We ran transition-state theory on r²SCAN+rVV10 on the etch step (*Ge)(*GeCl)(*Si)SiCl + HCl(g) → (*Ge)(*Si)SiCl2 + *GeHCl (HCl breaking the Si-Ge dimer bond) on (100)-(2×1) Si0.5Ge0.5 with one Cl on each dimer atom (A = 1.22 nm² per surface cell) (remark: this method missed its lab check on barriers; one random arrangement of the alloy) and found that its log10 of the pseudo-first-order rate constant in s⁻¹ per free site, from the gas at 1 Torr and 25 °C is -22.1, its log10 of the pseudo-first-order rate constant in s⁻¹ per free site, from the gas at 1 Torr and 250 °C is -11.4, its log10 of the pseudo-first-order rate constant in s⁻¹ per free site, from the gas at 1 Torr and 600 °C is -5.5 and its log10 of the rate constant (s⁻¹) from the adsorbed state at 25 °C is -15.4.
When the etch step Cl2(g) → Cl (near the surface, with no covalent bond to it) + Cl (on a further Si), with none of the surface's bonds parted (the first reaction of Cl2 near the Si-Ge back bond of (*Ge)SiCl3; once the site has reacted with 2 Cl2; Ge in place of three of the site's Si neighbours) on (2×1) Si(100) with Cl on every dimer atom, one each (A = 1.18 nm² per surface cell) is calculated with transition-state theory on HSE06-D3(BJ)//r²SCAN+rVV10 (remark: r2SCAN+rVV10 missed its lab check on barriers; a higher saddle may lie on the way; another bond may react more easily; includes the strain of a crowded layer), the log10 of the pseudo-first-order rate constant in s⁻¹ per free site, from the gas at 1 Torr and 25 °C is -21.2, the log10 of the pseudo-first-order rate constant in s⁻¹ per free site, from the gas at 1 Torr and 250 °C is -11.0, the log10 of the pseudo-first-order rate constant in s⁻¹ per free site, from the gas at 1 Torr and 600 °C is -5.5, the log10 of the rate constant (s⁻¹) from the adsorbed state at 25 °C is -15.1 and the log10 of the rate constant (s⁻¹) from the adsorbed state at 250 °C is -3.7.
When the reaction N-SiCl3* + N2H4 → N-SiCl2(NHNH2)* + HCl (co-reactant's ligand exchange; following N-H* + SiCl4 → N-SiCl3* + HCl; the grafted Si is bonded to one NH of the surface) on NH2/NH-terminated β-Si3N4(0001) (6.0 NH2 nm⁻², 6.0 NH nm⁻²) (lateral cell area of 1.50 nm²) is calculated with transition-state theory on RPBE//r²SCAN+rVV10 (remark: r2SCAN+rVV10 missed its lab check on barriers; the products lie above the transition state), the lg(r/s⁻¹) per free surface site, gas → TS, 1 Torr, 100 °C is -10.4, the lg(r/s⁻¹) per free surface site, gas → TS, 1 Torr, 200 °C is -8.1, the lg(r/s⁻¹) per free surface site, gas → TS, 1 Torr, 300 °C is -6.5 and the lg(r/s⁻¹) per free surface site, gas → TS, 1 Torr, 400 °C is -5.4.
We ran transition-state theory on HSE06-D3(BJ)//r²SCAN+rVV10 on the etch step (*O)GeF3 + H2O(g) → *OH + GeF3(OH)(g) (H2O breaking the last Ge-O back bond; once the site has reacted with 2 HF; Ge in place of the reacting Si atom; the site also has a dative bond to *OH) on single-silanol-terminated (101) surface of α-cristobalite SiO2 with a hydroxyl density of 4.9 nm⁻² (1.63 nm² slab model) (remark: r2SCAN+rVV10 missed its lab check on barriers; the products lie above the transition state) and found that its common logarithm of the rate in s⁻¹ per empty site for crossing the barrier from the gas at 1 Torr and 250 °C is -1.5, its common logarithm of the rate in s⁻¹ per empty site for crossing the barrier from the gas at 1 Torr and 600 °C is -0.3, its log10 of the rate constant in s⁻¹ for reaction from the adsorbed state at 25 °C is -3.6, its log10 of the rate constant in s⁻¹ for reaction from the adsorbed state at 250 °C is 3.6 and its log10 of the rate constant in s⁻¹ for reaction from the adsorbed state at 600 °C is 7.5.
We ran transition-state theory on ωB97M-V//r²SCAN+rVV10 with a CCSD(T) cluster correction on the reaction BCl3(g) + H* → BCl2* + HCl(g) (exchange with a surface group; the two bonds swap partners) at a surface Ge atom on H-covered Ge(111) (1.25 nm² cell) (remark: not checked against measurements) and found that its lg(r/s⁻¹) per free surface site, gas → TS, 1 Torr, 300 °C is -9.8, its lg(r/s⁻¹) per free surface site, gas → TS, 1 Torr, 400 °C is -8.0 and its lg(r/s⁻¹) per free surface site, gas → TS, 1 Torr, 500 °C is -6.6.
We ran transition-state theory on RPBE//r²SCAN+rVV10 on the etch step *NH + HBr(g) → Br (on 1 Al) + *NH-H (HBr splitting its H-Br bond) on AlN(10-10) with each surface Al terminated by one F and each surface N by one H (0.93 nm² slab model) (remark: not checked against measurements) and found that its common logarithm of the rate in s⁻¹ per empty site for crossing the barrier from the gas at 1 Torr and 25 °C is -41.7, its common logarithm of the rate in s⁻¹ per empty site for crossing the barrier from the gas at 1 Torr and 250 °C is -22.9 and its common logarithm of the rate in s⁻¹ per empty site for crossing the barrier from the gas at 1 Torr and 600 °C is -12.8.
We ran transition-state theory on ωB97M-V//r²SCAN+rVV10 on the etch step *Al + *OH + HF(g) → *Al-F + H2O(g) (HF turning OH into H2O) on hydroxyl-terminated α-Al2O3(0001) with 15.3 bridging OH groups per nm² (A = 1.37 nm² per surface cell) (remark: not checked against measurements; a lower path may exist) and found that its log10 of the pseudo-first-order rate constant in s⁻¹ per free site, from the gas at 1 Torr and 250 °C is -9.5, its log10 of the pseudo-first-order rate constant in s⁻¹ per free site, from the gas at 1 Torr and 600 °C is -4.5, its log10 of the rate constant (s⁻¹) from the adsorbed state at 25 °C is -22.2, its log10 of the rate constant (s⁻¹) from the adsorbed state at 250 °C is -6.9 and its log10 of the rate constant (s⁻¹) from the adsorbed state at 600 °C is 1.2.
When the reaction SiH3CH3(g) → SiH2CH3* + H* (dissociative adsorption; SiH2CH3 goes to the As atom and H to the Si atom) at the two atoms of one dimer (bare Si and bare As) on adsorbate-free Si(001)-(2×1) (lateral cell area of 2.36 nm²) is calculated with transition-state theory on rev-vdW-DF2//r²SCAN+rVV10 (remark: r2SCAN+rVV10 missed its lab check on barriers), the lg(r/s⁻¹) per free surface site, gas → TS, 1 Torr, 400 °C is 0.1, the lg(r/s⁻¹) per free surface site, gas → TS, 1 Torr, 600 °C is 0.5, the lg(r/s⁻¹) per free surface site, gas → TS, 1 Torr, 800 °C is 0.8, the lg(r/s⁻¹) per free surface site, gas → TS, 1 Torr, 1000 °C is 1.1, the log10 of the rate constant in s⁻¹ from the adsorbed state at 400 °C is 7.5 and the log10 of the rate constant in s⁻¹ from the adsorbed state at 600 °C is 8.5.
We ran transition-state theory on RPBE//r²SCAN+rVV10 on the reaction H(g) + H* → H2(g) (abstraction by a radical) at a surface N atom on GaN(000-1) with adsorbed H (H on 3 of every 4 surface atoms, 1.05 nm² slab cell) (remark: r2SCAN+rVV10 missed its lab check on barriers) and found that its lg(r/s⁻¹) per free surface site, gas → TS, 1 Torr, 700 °C is 4.4, its lg(r/s⁻¹) per free surface site, gas → TS, 1 Torr, 900 °C is 4.6 and its lg(r/s⁻¹) per free surface site, gas → TS, 1 Torr, 1100 °C is 4.8.
When the ligand transfer F* + BCl3 → Cl* + BFCl2, which hands Cl to a top Zr atom (originally bonded to 6 F) on β-ZrF4 (-111) surface (A = 1.80 nm² per surface cell) is calculated with transition-state theory on rev-vdW-DF2//r²SCAN+rVV10 (remark: r2SCAN+rVV10 missed its lab check on barriers), the log10 of the pseudo-first-order rate constant in s⁻¹ per free site, from the gas at 1 Torr and 150 °C is -0.6, the log10 of the pseudo-first-order rate constant in s⁻¹ per free site, from the gas at 1 Torr and 250 °C is -0.2, the log10 of the pseudo-first-order rate constant in s⁻¹ per free site, from the gas at 1 Torr and 350 °C is 0.0, the log10 of the rate constant (s⁻¹) from the adsorbed state at 150 °C is 6.3, the log10 of the rate constant (s⁻¹) from the adsorbed state at 250 °C is 7.3 and the log10 of the rate constant (s⁻¹) from the adsorbed state at 350 °C is 8.0.
When the ligand transfer Cl* + Al(CH3)3 → CH3* + AlCl(CH3)2, which hands CH3 to a top Zn atom (originally bonded to 4 Cl) on δ-ZnCl2(100) surface (A = 1.82 nm² per surface cell) is calculated with transition-state theory on rev-vdW-DF2//r²SCAN+rVV10 (remark: r2SCAN+rVV10 missed its lab check on barriers; the products lie above the transition state), the log10 of the pseudo-first-order rate constant in s⁻¹ per free site, from the gas at 1 Torr and 150 °C is -1.2, the log10 of the pseudo-first-order rate constant in s⁻¹ per free site, from the gas at 1 Torr and 250 °C is -1.1, the log10 of the pseudo-first-order rate constant in s⁻¹ per free site, from the gas at 1 Torr and 350 °C is -1.0, the log10 of the rate constant (s⁻¹) from the adsorbed state at 150 °C is 6.3, the log10 of the rate constant (s⁻¹) from the adsorbed state at 250 °C is 7.2 and the log10 of the rate constant (s⁻¹) from the adsorbed state at 350 °C is 7.9.
We ran transition-state theory on HSE06-D3(BJ)//r²SCAN+rVV10 on the ligand transfer F* + SiCl2(CH3)2 → Cl* + SiFCl(CH3)2, which hands Cl to a top In atom (originally bonded to 3 O and 3 F) on fluorinated bixbyite In2O3(111) with 3.4 F/nm² (A = 1.78 nm² per surface cell) (remark: r2SCAN+rVV10 missed its lab check on barriers) and found that its log10 of the pseudo-first-order rate constant in s⁻¹ per free site, from the gas at 1 Torr and 150 °C is -3.7, its log10 of the pseudo-first-order rate constant in s⁻¹ per free site, from the gas at 1 Torr and 250 °C is -3.0, its log10 of the pseudo-first-order rate constant in s⁻¹ per free site, from the gas at 1 Torr and 350 °C is -2.5, its log10 of the rate constant (s⁻¹) from the adsorbed state at 150 °C is 1.9, its log10 of the rate constant (s⁻¹) from the adsorbed state at 250 °C is 3.7 and its log10 of the rate constant (s⁻¹) from the adsorbed state at 350 °C is 4.9.
We ran transition-state theory on HSE06-D3(BJ)//r²SCAN+rVV10 with a ωB97M-V cluster correction on the reaction SiHCl3(g) → SiHCl2* + Cl* (dissociative adsorption) at the two atoms of one dimer (bare Ge and bare Ge) on H-terminated Si0.75Ge0.25(001)-(2×1) apart from the reaction site, pseudomorphically strained to Si (−1.0%) (lateral cell area of 2.36 nm²) (remark: r2SCAN+rVV10 missed its lab check on barriers; one random arrangement of the alloy) and found that its lg(r/s⁻¹) per free surface site, gas → TS, 1 Torr, 400 °C is 0.6, its lg(r/s⁻¹) per free surface site, gas → TS, 1 Torr, 600 °C is 0.8, its lg(r/s⁻¹) per free surface site, gas → TS, 1 Torr, 800 °C is 0.9, its lg(r/s⁻¹) per free surface site, gas → TS, 1 Torr, 1000 °C is 1.0, its log10 of the rate constant in s⁻¹ from the adsorbed state at 400 °C is 8.0 and its log10 of the rate constant in s⁻¹ from the adsorbed state at 600 °C is 8.8.
When the ligand transfer Cl* + CH3COOH → CH3COO* + HCl, which hands CH3COO to a top Hf atom (originally bonded to 4 O and 3 Cl) on chlorinated m-HfO2(-111), Cl areal density 9.2 × 10¹⁴ cm⁻² (A = 1.31 nm² per surface cell) is calculated with transition-state theory on rev-vdW-DF2//r²SCAN+rVV10 (remark: r2SCAN+rVV10 missed its lab check on barriers; includes the strain of a crowded layer), the log10 of the pseudo-first-order rate constant in s⁻¹ per free site, from the gas at 1 Torr and 150 °C is -6.9, the log10 of the pseudo-first-order rate constant in s⁻¹ per free site, from the gas at 1 Torr and 250 °C is -5.6, the log10 of the pseudo-first-order rate constant in s⁻¹ per free site, from the gas at 1 Torr and 350 °C is -4.7, the log10 of the rate constant (s⁻¹) from the adsorbed state at 150 °C is -0.2, the log10 of the rate constant (s⁻¹) from the adsorbed state at 250 °C is 2.2 and the log10 of the rate constant (s⁻¹) from the adsorbed state at 350 °C is 3.8.
When the reaction SiHCl3(g) → SiHCl2* + Cl* (dissociative adsorption) at two neighbouring atoms of a step's edge (bare Si and bare Si) on H-precovered 4H-SiC(000-1) surface with bilayer steps, bare only where the reaction needs open sites (lateral cell area of 2.62 nm²) is calculated with transition-state theory on rev-vdW-DF2//r²SCAN+rVV10 (remark: r2SCAN+rVV10 missed its lab check on barriers; a lower path may exist; a spin crossing wasn't calculated; a structure isn't fully relaxed; its electronic state is in doubt), the lg(r/s⁻¹) per free surface site, gas → TS, 1 Torr, 1100 °C is 3.0, the lg(r/s⁻¹) per free surface site, gas → TS, 1 Torr, 1350 °C is 3.0 and the lg(r/s⁻¹) per free surface site, gas → TS, 1 Torr, 1600 °C is 3.0.
When the etch step Br2(g) → Br (on 1 O) + Br (on 1 Ti) (Br2 breaking its Br-Br bond) on bare anatase TiO2(101) (1.16 nm² cell) is calculated with transition-state theory on rev-vdW-DF2//r²SCAN+rVV10 (remark: not checked against measurements; a lower path may exist), the common logarithm of the rate in s⁻¹ per empty site for crossing the barrier from the gas at 1 Torr and 25 °C is -9.6, the common logarithm of the rate in s⁻¹ per empty site for crossing the barrier from the gas at 1 Torr and 250 °C is -4.5, the common logarithm of the rate in s⁻¹ per empty site for crossing the barrier from the gas at 1 Torr and 600 °C is -1.7, the log10 of the rate constant in s⁻¹ for reaction from the adsorbed state at 25 °C is -6.2, the log10 of the rate constant in s⁻¹ for reaction from the adsorbed state at 250 °C is 1.8 and the log10 of the rate constant in s⁻¹ for reaction from the adsorbed state at 600 °C is 6.0.